Calculated properties

At the WC level, CsKAgSb (P21/m) shows a calculated direct gap E_g,dir of 1.127 eV.